Relaxed structures from a DFT study of a Si dangling bond (backed by three Si, a centre of the Pb family) near the interface of SiO2 on Si(001) (model 2)

They can include metastable forms and reference structures, such as a clean host or a free molecule. Learned potentials proposed many of the starting structures, and made any amorphous part.

A reaction's end (H6O84Si167, charge +1, net moment 1 μB), relaxed in r2SCAN:
257
Lattice="12.1738 0 0 0 12.1738 0 0.0833 -0.0539 29.9199" pbc="T T T"
H 12.119 8.179 0.053
Si 9.066 6.953 0.209
Si 7.026 10.75 0.523
Si 4.097 5.245 0.662
O 7.847 7.939 0.654
Si 0.929 0.408 0.81
O 8.597 5.582 0.932
H 3.525 1.229 1.109
Si 10.059 3.01 1.087
O 3.841 6.794 1.053
Si 11.161 7.756 1.089
O 2.038 11.422 1.139
Si 4.909 1.759 1.212
Si 0.022 4.099 1.213
Si 10.904 11.643 1.249
Si 7.308 8.845 1.928
O 2.974 9.096 1.883
Si 6.142 0.05 2.201
Si 8.727 4.588 2.227
Si 1.127 2.333 2.291
Si 4.729 3.755 2.364
Si 3.528 7.646 2.409
Si 2.505 10.562 2.448
Si 9.915 1.148 2.475
Si 12.047 6.066 2.46
Si 10.987 9.656 2.459
Si 6.73 4.267 3.527
Si 5.579 7.996 3.495
Si 7.922 0.656 3.627
Si 9.024 9.185 3.611
Si 4.348 11.491 3.606
Si 2.95 2.999 3.674
Si 1.786 6.671 3.701
Si 10.266 5.453 3.816
Si 0.628 10.219 3.823
Si 11.641 1.808 3.868
Si 6.119 6.121 4.886
Si 3.67 1.156 4.968
Si 7.299 2.471 4.982
Si 2.382 4.831 5.045
Si 9.628 7.345 5.036
Si 4.929 9.706 5.007
Si 8.482 10.987 5.009
Si 0.04 12.101 5.123
Si 10.963 3.649 5.151
Si 1.211 8.425 5.163
Si 5.478 1.821 6.343
Si 4.282 5.472 6.3
Si 1.887 0.554 6.411
Si 9.102 3.025 6.417
Si 7.844 6.697 6.394
Si 11.49 7.879 6.425
Si 3.094 9.085 6.396
Si 6.695 10.35 6.397
Si 10.325 11.531 6.394
Si 0.608 4.262 6.479
Si 6.086 0.002 7.731
Si 4.872 3.65 7.708
Si 3.67 7.261 7.739
Si 9.728 1.183 7.753
Si 1.24 2.389 7.763
Si 8.487 4.865 7.753
Si 12.131 6.079 7.81
Si 7.269 8.521 7.762
Si 10.925 9.719 7.773
Si 2.473 10.909 7.767
Si 7.912 0.572 9.103
Si 11.574 1.766 9.108
Si 3.057 3.027 9.107
Si 6.677 4.24 9.117
Si 10.303 5.452 9.142
Si 1.823 6.702 9.113
Si 5.455 7.904 9.127
Si 9.098 9.109 9.12
Si 0.61 10.319 9.105
Si 4.284 11.557 9.113
Si 10.925 3.587 10.448
Si 3.655 1.189 10.48
Si 7.28 2.378 10.455
Si 2.431 4.861 10.451
Si 6.092 6.087 10.473
Si 9.718 7.305 10.483
Si 1.212 8.522 10.498
Si 4.861 9.744 10.486
Si 8.516 10.935 10.486
Si 12.18 12.119 10.501
Si 9.105 2.947 11.806
Si 0.577 4.245 11.769
Si 4.261 5.474 11.812
Si 7.904 6.721 11.847
Si 11.536 7.924 11.849
Si 6.687 10.351 11.84
Si 1.846 0.547 11.86
Si 5.473 1.776 11.851
Si 3.034 9.164 11.857
Si 10.353 11.487 11.869
Si 1.202 2.421 13.105
Si 8.504 4.815 13.084
Si 12.117 6.057 13.129
Si 3.681 7.322 13.146
Si 9.691 1.118 13.206
Si 4.898 3.638 13.159
Si 7.348 8.588 13.221
Si 10.967 9.702 13.32
Si 2.401 10.919 13.337
Si 6.018 12.116 13.252
Si 3.03 3.057 14.446
Si 1.795 6.722 14.384
Si 11.581 1.768 14.454
Si 6.726 4.281 14.507
Si 10.272 5.413 14.469
Si 5.515 7.949 14.512
Si 7.854 0.472 14.597
Si 9.131 9.145 14.711
Si 4.265 11.431 14.731
Si 0.585 10.308 14.769
Si 2.552 4.97 15.699
Si 3.364 1.162 15.8
Si 7.499 2.468 15.776
Si 11.009 3.592 15.776
Si 6.36 6.199 15.818
Si 9.405 7.095 15.881
Si 12.096 0.088 16.022
Si 1.154 8.321 15.99
Si 4.856 9.536 16.142
Si 8.472 10.957 16.173
O 7.87 6.636 16.446
H 4.53 1.801 16.703
Si 0.634 4.473 16.965
Si 4.245 6.002 17.028
Si 11.482 7.266 17.148
Si 9.401 2.602 17.181
Si 10.068 0.254 17.274
Si 3.207 8.189 17.309
Si 1.676 0.893 17.37
Si 5.953 2.138 17.412
O 12.128 5.832 17.611
Si 6.744 9.933 17.57
O 6.157 0.842 18.296
O 5.568 3.425 18.275
Si 1.511 2.985 18.518
O 11.322 8.056 18.549
O 9.07 3.384 18.608
Si 4.333 4.408 18.73
O 3.036 3.443 18.895
O 3.022 8.486 18.913
Si 6.059 11.584 19.067
O 9.884 10.14 19.177
Si 7.269 8.355 19.376
Si 10.473 11.627 19.428
O 6.234 7.089 19.506
O 8.824 7.82 19.451
Si 10.232 8.623 19.575
O 4.534 11.443 19.595
O 12.051 11.654 19.847
O 0.622 3 19.863
Si 8.911 3.208 20.221
O 4.743 4.989 20.172
O 7.073 11.67 20.328
O 7.923 1.959 20.488
Si 2.946 8.356 20.531
H 7.034 9.172 20.588
O 9.655 0.034 20.702
O 2.308 0.061 20.733
Si 5.359 6.387 20.706
O 10.363 2.883 20.834
Si 3.644 11.329 20.945
O 8.262 4.486 20.976
O 1.45 7.931 20.962
O 10.972 8.662 20.998
Si 8.134 0.464 21.072
O 4.1 7.342 21.073
Si 11.924 2.764 21.201
O 3.239 9.793 21.181
Si 0.747 12.097 21.159
O 0.149 1.301 21.747
Si 12.202 7.91 21.743
O 11.73 6.368 21.807
O 6.329 5.989 21.942
O 4.531 11.793 22.199
O 0.075 3.837 22.339
Si 7.362 4.783 22.313
O 0.683 10.973 22.289
H 7.945 0.391 22.52
O 6.608 3.409 22.747
Si 12.014 5.294 22.971
O 0.123 8.634 23.196
O 8.273 5.229 23.576
Si 12.235 10.216 23.564
O 1.176 5.784 23.709
Si 4.598 0.032 23.759
O 4.973 1.595 23.768
O 10.726 10.766 23.772
O 10.829 5.339 24.049
Si 6.135 2.648 24.105
O 3.147 11.929 24.417
Si 9.44 4.798 24.625
O 5.719 11.391 24.57
O 9.569 3.183 24.716
O 7.354 1.849 24.825
O 8.217 10.663 24.75
O 6.347 8.884 24.939
O 0.973 10.508 24.873
O 3.262 5.214 25.001
O 5.629 6.362 24.954
Si 9.74 11.105 25.015
O 5.53 3.759 25.095
O 9.691 0.547 25.227
Si 1.678 5.4 25.184
Si 6.737 10.403 25.323
Si 8.858 1.923 25.438
Si 4.766 5.108 25.502
Si 2.398 10.988 25.491
O 0.995 3.974 25.593
Si 6.065 7.613 25.879
O 3.325 9.716 25.866
O 9.199 5.455 26.082
O 1.302 6.616 26.191
O 10.318 10.176 26.203
O 2.926 2.461 26.566
O 7.391 7.259 26.732
O 0.461 1.554 26.804
Si 1.386 2.911 26.76
O 4.868 7.921 26.919
O 2.163 11.757 26.889
O 8.788 2.245 27.016
O 6.667 10.563 26.952
O 4.739 5.176 27.118
H 3.629 2.659 27.194
Si 8.282 6.032 27.283
Si 3.738 9.006 27.273
O 12.026 8.501 27.482
Si 1.103 7.433 27.579
Si 11.134 9.872 27.555
Si 0.906 0.233 27.665
O 7.31 4.823 27.773
O 12.009 11.21 27.838
O 2.434 8.305 27.918
O 5.432 2.929 28.08
O 1.126 3.698 28.133
Si 5.774 4.521 28.158
O 5.505 0.307 28.253
O 4.421 10.066 28.304
Si 5.834 10.88 28.336
O 9.282 0.154 28.482
Si 8.881 1.724 28.528
O 9.165 6.593 28.524
O 0.929 6.285 28.728
O 10.006 9.786 28.743
Si 5.866 1.683 29.035
O 1.266 0.747 29.163
O 7.461 1.827 29.287
Si 1.309 4.789 29.288
O 9.884 2.645 29.398
O 5.49 5.133 29.618
Si 9.393 11.092 29.567
O 2.88 4.707 29.74

A reaction's end (H6O84Si167, charge +1, net moment 1 μB), relaxed in r2SCAN:
257
Lattice="12.1738 0 0 0 12.1738 0 0.0833 -0.0539 29.9199" pbc="T T T"
H 12.124 8.179 0.054
Si 9.07 6.953 0.215
Si 7.026 10.751 0.521
Si 4.097 5.246 0.669
O 7.851 7.939 0.659
Si 0.934 0.406 0.808
O 8.598 5.584 0.94
H 3.527 1.228 1.117
Si 10.06 3.009 1.084
O 3.849 6.796 1.058
Si 11.166 7.756 1.09
O 2.044 11.422 1.14
Si 4.912 1.759 1.216
Si 0.022 4.098 1.212
Si 10.909 11.642 1.247
Si 7.312 8.849 1.93
O 2.98 9.097 1.887
Si 6.148 0.05 2.202
Si 8.732 4.586 2.23
Si 1.131 2.333 2.288
Si 4.732 3.755 2.369
Si 3.534 7.647 2.413
Si 2.511 10.563 2.45
Si 9.92 1.147 2.473
Si 12.052 6.065 2.46
Si 10.992 9.656 2.459
Si 6.736 4.266 3.53
Si 5.586 7.996 3.498
Si 7.929 0.655 3.626
Si 9.029 9.185 3.612
Si 4.355 11.491 3.607
Si 2.954 2.997 3.674
Si 1.793 6.668 3.702
Si 10.273 5.452 3.817
Si 0.633 10.219 3.823
Si 11.646 1.806 3.865
Si 6.128 6.121 4.888
Si 3.676 1.155 4.968
Si 7.307 2.47 4.983
Si 2.39 4.829 5.045
Si 9.636 7.345 5.036
Si 4.936 9.707 5.009
Si 8.49 10.988 5.01
Si 0.046 12.101 5.122
Si 10.971 3.647 5.15
Si 1.219 8.423 5.161
Si 5.487 1.819 6.342
Si 4.29 5.469 6.299
Si 1.893 0.552 6.409
Si 9.111 3.025 6.418
Si 7.855 6.694 6.396
Si 11.499 7.877 6.423
Si 3.101 9.084 6.396
Si 6.704 10.35 6.396
Si 10.333 11.532 6.395
Si 0.616 4.258 6.478
Si 6.096 0.001 7.731
Si 4.882 3.649 7.708
Si 3.677 7.258 7.736
Si 9.739 1.184 7.755
Si 1.248 2.386 7.762
Si 8.5 4.863 7.757
Si 12.139 6.076 7.807
Si 7.28 8.521 7.76
Si 10.939 9.718 7.769
Si 2.48 10.909 7.766
Si 7.922 0.572 9.104
Si 11.585 1.766 9.113
Si 3.066 3.026 9.103
Si 6.688 4.236 9.118
Si 10.318 5.449 9.147
Si 1.831 6.696 9.11
Si 5.465 7.9 9.12
Si 9.116 9.104 9.113
Si 0.618 10.321 9.107
Si 4.292 11.558 9.109
Si 2.437 4.856 10.448
Si 3.666 1.19 10.477
Si 7.292 2.376 10.462
Si 10.94 3.585 10.457
Si 6.102 6.086 10.467
Si 9.731 7.304 10.484
Si 1.216 8.515 10.49
Si 4.87 9.741 10.475
Si 8.545 10.932 10.474
Si 12.191 12.12 10.509
Si 9.119 2.945 11.814
Si 0.594 4.237 11.782
Si 4.272 5.463 11.8
Si 7.918 6.71 11.841
Si 3.043 9.15 11.841
Si 6.717 10.326 11.808
Si 1.862 0.559 11.863
Si 5.476 1.778 11.853
Si 11.547 7.925 11.855
Si 10.365 11.493 11.879
Si 1.221 2.42 13.134
Si 8.511 4.811 13.088
Si 12.121 6.055 13.132
Si 3.682 7.307 13.131
Si 9.705 1.123 13.223
Si 4.917 3.648 13.167
Si 7.365 8.576 13.21
Si 6.085 12.104 13.214
Si 10.982 9.709 13.328
Si 2.391 10.907 13.318
Si 1.795 6.737 14.38
Si 11.59 1.788 14.476
Si 3.047 3.095 14.455
Si 6.749 4.253 14.52
Si 10.273 5.414 14.472
Si 5.531 7.901 14.483
Si 7.865 0.494 14.617
Si 4.371 11.182 14.572
Si 9.136 9.149 14.705
Si 0.597 10.332 14.79
H 4.078 0.253 15.576
Si 2.534 4.995 15.712
Si 7.388 2.437 15.847
Si 10.97 3.596 15.8
Si 6.363 6.171 15.823
Si 9.401 7.101 15.871
Si 12.123 0.122 16.048
Si 1.161 8.336 15.982
Si 4.896 9.458 16.147
Si 3.53 1.627 16.201
Si 8.482 10.959 16.166
O 7.869 6.638 16.439
Si 0.598 4.502 16.979
Si 4.241 6 17.048
Si 11.474 7.305 17.131
Si 9.337 2.598 17.193
Si 10.071 0.259 17.273
Si 5.607 2.076 17.287
Si 3.201 8.175 17.315
Si 1.668 0.989 17.431
O 12.108 5.874 17.615
Si 6.764 9.929 17.564
O 6.001 0.809 18.198
O 5.453 3.375 18.249
O 11.324 8.143 18.504
Si 1.443 3.059 18.582
O 9.096 3.385 18.633
Si 4.306 4.412 18.76
O 3.018 8.504 18.912
O 2.944 3.554 19.002
Si 5.995 11.589 19.011
O 9.825 10.152 19.227
O 8.84 7.798 19.42
Si 7.293 8.363 19.373
Si 10.432 11.638 19.437
O 6.239 7.117 19.518
Si 10.227 8.634 19.564
O 4.492 11.371 19.581
O 0.505 3.084 19.891
O 12.009 11.65 19.86
Si 8.871 3.221 20.238
O 4.797 4.987 20.18
O 7.024 11.707 20.257
O 7.853 1.992 20.481
Si 2.933 8.347 20.53
H 7.097 9.194 20.582
O 2.285 0.048 20.72
O 9.6 0.081 20.683
Si 5.37 6.401 20.712
O 10.289 2.879 20.925
O 1.439 7.896 20.943
Si 3.615 11.306 20.94
Si 8.068 0.488 21.035
O 8.227 4.516 20.971
O 10.972 8.637 20.983
O 4.091 7.336 21.062
Si 11.86 2.774 21.244
O 3.196 9.777 21.208
Si 0.724 12.098 21.156
O 0.135 1.307 21.737
Si 12.198 7.889 21.736
O 11.72 6.35 21.818
O 6.327 6.027 21.966
O 4.512 11.79 22.181
Si 7.35 4.807 22.322
O 0.669 10.981 22.292
O 12.206 3.818 22.403
H 7.861 0.381 22.48
O 6.591 3.436 22.758
Si 12 5.294 22.999
O 0.125 8.628 23.181
O 8.277 5.237 23.58
Si 12.231 10.207 23.56
Si 4.593 0.027 23.742
O 1.176 5.783 23.713
O 4.978 1.588 23.754
O 10.719 10.751 23.773
Si 6.128 2.65 24.103
O 10.826 5.37 24.086
O 3.145 11.925 24.409
O 5.713 11.378 24.549
Si 9.436 4.807 24.636
O 9.572 3.191 24.72
O 8.212 10.662 24.749
O 7.356 1.855 24.814
O 6.346 8.876 24.942
O 0.971 10.497 24.868
O 3.263 5.219 25.005
O 5.64 6.348 24.966
Si 9.735 11.105 25.012
O 5.514 3.743 25.11
O 9.689 0.548 25.216
Si 1.679 5.402 25.188
Si 6.73 10.399 25.316
Si 8.858 1.925 25.431
Si 4.764 5.101 25.511
Si 2.395 10.985 25.483
O 0.997 3.977 25.599
Si 6.063 7.608 25.886
O 3.323 9.715 25.864
O 9.185 5.454 26.095
O 1.302 6.62 26.192
O 10.311 10.183 26.208
O 2.926 2.456 26.564
O 0.46 1.557 26.807
Si 1.389 2.91 26.763
O 7.384 7.263 26.751
O 4.858 7.916 26.917
O 6.657 10.568 26.944
O 2.159 11.757 26.88
O 8.784 2.239 27.012
O 4.732 5.172 27.127
H 3.634 2.652 27.187
Si 8.274 6.032 27.296
Si 3.733 9.005 27.272
O 12.021 8.501 27.481
Si 1.1 7.435 27.579
Si 11.132 9.874 27.555
Si 0.907 0.231 27.662
O 7.304 4.821 27.785
O 12.009 11.21 27.839
O 2.428 8.309 27.92
O 5.426 2.927 28.085
O 1.137 3.695 28.139
Si 5.768 4.518 28.165
O 5.498 0.305 28.257
O 4.418 10.063 28.304
Si 5.83 10.879 28.333
O 9.285 0.153 28.483
Si 8.88 1.723 28.524
O 9.165 6.591 28.532
O 0.927 6.285 28.727
O 10.006 9.786 28.746
Si 5.864 1.68 29.037
O 1.274 0.742 29.16
O 7.459 1.822 29.285
Si 1.309 4.791 29.29
O 9.88 2.646 29.395
O 5.489 5.129 29.625
Si 9.394 11.092 29.567
O 2.878 4.713 29.751

A reaction's end (H6O84Si167, charge +1, net moment 1 μB), relaxed in r2SCAN:
257
Lattice="12.1738 0 0 0 12.1738 0 0.0833 -0.0539 29.9199" pbc="T T T"
H 12.129 8.178 0.051
Si 9.072 6.951 0.21
Si 7.026 10.749 0.519
Si 4.106 5.249 0.666
O 7.855 7.935 0.661
Si 0.938 0.405 0.808
O 8.607 5.577 0.931
H 3.53 1.23 1.117
Si 10.066 3.009 1.089
O 3.862 6.8 1.057
Si 11.17 7.755 1.087
O 2.048 11.421 1.14
Si 4.915 1.761 1.215
Si 0.029 4.098 1.211
Si 10.912 11.641 1.249
Si 7.316 8.848 1.93
O 2.989 9.099 1.887
Si 6.152 0.051 2.201
Si 8.738 4.589 2.229
Si 1.138 2.333 2.288
Si 4.739 3.758 2.367
Si 3.543 7.649 2.413
Si 9.926 1.147 2.477
Si 12.06 6.066 2.458
Si 10.998 9.655 2.459
Si 2.517 10.564 2.451
Si 6.742 4.27 3.53
Si 5.593 7.999 3.501
Si 7.934 0.657 3.627
Si 9.035 9.188 3.612
Si 4.36 11.494 3.608
Si 2.96 3 3.674
Si 1.799 6.672 3.701
Si 10.28 5.455 3.816
Si 0.639 10.22 3.824
Si 11.654 1.809 3.867
Si 6.135 6.124 4.891
Si 3.683 1.159 4.97
Si 7.313 2.473 4.983
Si 2.397 4.833 5.046
Si 9.644 7.348 5.035
Si 4.943 9.71 5.011
Si 8.496 10.991 5.011
Si 0.054 12.103 5.123
Si 10.978 3.651 5.15
Si 1.226 8.426 5.164
Si 5.494 1.825 6.344
Si 4.297 5.474 6.302
Si 1.901 0.556 6.412
Si 9.118 3.028 6.418
Si 7.865 6.697 6.397
Si 11.505 7.882 6.426
Si 3.108 9.087 6.399
Si 6.71 10.354 6.399
Si 10.34 11.536 6.396
Si 0.622 4.264 6.479
Si 6.102 0.006 7.733
Si 4.891 3.655 7.711
Si 3.686 7.264 7.742
Si 9.744 1.188 7.755
Si 1.257 2.392 7.763
Si 8.509 4.867 7.759
Si 12.146 6.081 7.811
Si 7.29 8.524 7.76
Si 10.944 9.724 7.773
Si 2.489 10.912 7.769
Si 7.928 0.578 9.107
Si 11.592 1.77 9.11
Si 3.074 3.032 9.105
Si 6.699 4.243 9.121
Si 1.835 6.704 9.115
Si 5.478 7.905 9.122
Si 9.118 9.113 9.118
Si 0.627 10.323 9.109
Si 4.299 11.564 9.115
Si 10.327 5.451 9.152
Si 3.674 1.2 10.482
Si 7.295 2.381 10.463
Si 10.952 3.585 10.462
Si 2.446 4.863 10.451
Si 6.111 6.091 10.473
Si 9.737 7.311 10.485
Si 1.231 8.524 10.501
Si 4.89 9.746 10.477
Si 8.534 10.938 10.484
Si 0.029 12.127 10.503
Si 9.125 2.951 11.814
Si 0.607 4.235 11.789
Si 4.278 5.473 11.805
Si 7.925 6.728 11.849
Si 3.067 9.16 11.842
Si 6.708 10.361 11.839
Si 1.867 0.559 11.865
Si 5.485 1.788 11.86
Si 11.554 7.924 11.856
Si 10.374 11.494 11.863
Si 1.262 2.427 13.149
Si 8.513 4.82 13.085
Si 12.133 6.053 13.134
Si 3.703 7.319 13.135
Si 9.704 1.112 13.211
Si 4.901 3.652 13.168
Si 7.363 8.597 13.222
Si 10.986 9.716 13.319
Si 2.481 10.932 13.308
Si 6.036 12.123 13.251
Si 1.82 6.71 14.374
Si 11.582 1.801 14.454
Si 3.088 3.025 14.518
Si 6.737 4.283 14.503
Si 10.278 5.414 14.469
Si 5.528 7.947 14.508
Si 7.857 0.523 14.6
Si 9.15 9.156 14.716
Si 0.67 10.275 14.711
Si 4.287 11.477 14.749
Si 2.557 4.966 15.71
Si 7.383 2.472 15.826
Si 10.983 3.594 15.806
Si 6.362 6.197 15.816
Si 0.297 0.157 15.869
Si 9.409 7.1 15.877
Si 3.71 1.258 15.968
Si 1.185 8.313 15.972
Si 4.853 9.542 16.115
Si 8.399 10.962 16.159
O 7.877 6.64 16.441
H 11.202 12.034 16.897
Si 0.615 4.501 16.974
Si 4.245 6.008 17.043
Si 11.487 7.302 17.122
Si 5.594 1.98 17.207
Si 9.296 2.681 17.196
Si 3.222 8.194 17.297
Si 1.872 0.969 17.386
Si 9.755 0.32 17.461
O 12.12 5.871 17.618
Si 6.712 9.914 17.57
O 5.313 3.283 18.136
O 6.118 0.809 18.197
Si 1.463 3.03 18.548
O 11.335 8.164 18.484
O 9.077 3.449 18.646
Si 4.286 4.389 18.727
O 3.008 8.509 18.895
Si 5.995 11.597 19.016
O 2.892 3.621 19.066
O 9.812 10.151 19.239
O 8.854 7.789 19.392
Si 7.304 8.352 19.36
O 6.261 7.103 19.512
Si 10.236 8.63 19.552
O 4.47 11.443 19.553
Si 10.337 11.641 19.573
O 0.477 2.912 19.817
O 11.932 11.701 19.888
O 4.883 4.929 20.124
Si 8.875 3.212 20.246
O 6.984 11.693 20.3
O 7.871 1.965 20.449
Si 2.95 8.333 20.509
H 7.126 9.18 20.574
O 2.247 0.007 20.695
Si 5.384 6.36 20.681
O 9.528 -0.011 20.87
O 10.294 2.822 20.904
Si 3.608 11.308 20.917
O 8.25 4.492 21.013
O 4.08 7.273 21.009
O 1.453 7.921 20.951
O 10.983 8.643 20.969
Si 7.993 0.489 21.103
Si 11.87 2.73 21.215
O 3.268 9.758 21.182
Si 0.7 12.088 21.172
Si 12.205 7.894 21.73
O 0.144 1.292 21.797
O 11.727 6.356 21.791
O 6.317 6.001 21.959
O 4.481 11.818 22.165
O 0.065 3.832 22.309
Si 7.342 4.791 22.341
O 0.656 10.943 22.281
H 7.705 0.467 22.535
O 6.594 3.412 22.768
Si 12.003 5.282 22.957
O 0.109 8.61 23.187
O 8.248 5.238 23.607
Si 12.221 10.19 23.565
Si 4.576 0.025 23.732
O 1.164 5.765 23.701
O 4.962 1.585 23.767
O 10.715 10.744 23.779
O 10.814 5.325 24.029
Si 6.116 2.641 24.118
O 3.132 11.914 24.402
O 5.703 11.366 24.519
Si 9.432 4.793 24.63
O 9.553 3.176 24.711
O 8.203 10.657 24.739
O 7.335 1.845 24.844
O 6.339 8.871 24.93
O 0.968 10.482 24.867
O 3.246 5.216 25.009
O 5.62 6.349 24.958
Si 9.725 11.097 25.014
O 5.5 3.745 25.108
O 9.676 0.54 25.219
Si 1.661 5.396 25.181
Si 6.718 10.396 25.301
Si 8.847 1.916 25.44
Si 4.749 5.102 25.51
Si 2.391 10.974 25.482
O 0.98 3.971 25.597
Si 6.063 7.604 25.875
O 3.326 9.71 25.861
O 9.215 5.447 26.093
O 1.279 6.617 26.178
O 10.296 10.175 26.211
O 2.923 2.456 26.544
O 7.396 7.252 26.719
O 0.458 1.552 26.807
Si 1.386 2.905 26.759
O 4.871 7.918 26.921
O 6.641 10.572 26.928
O 2.154 11.749 26.876
O 8.794 2.241 27.018
O 4.726 5.174 27.126
H 3.63 2.639 27.173
Si 8.283 6.027 27.282
Si 3.736 9 27.269
O 12.018 8.5 27.479
Si 1.094 7.43 27.571
Si 11.125 9.87 27.556
Si 0.904 0.226 27.66
O 7.304 4.82 27.764
O 12.002 11.207 27.832
O 2.429 8.297 27.906
O 5.428 2.926 28.079
O 1.151 3.69 28.137
Si 5.77 4.518 28.157
O 5.497 0.306 28.255
O 4.413 10.063 28.302
Si 5.826 10.879 28.326
O 9.285 0.152 28.486
Si 8.883 1.722 28.53
O 9.16 6.593 28.525
O 0.926 6.279 28.718
O 10.005 9.783 28.75
Si 5.865 1.682 29.035
O 1.275 0.735 29.157
O 7.46 1.823 29.284
Si 1.316 4.788 29.287
O 9.883 2.644 29.401
O 5.496 5.129 29.619
Si 9.394 11.091 29.572
O 2.884 4.72 29.749
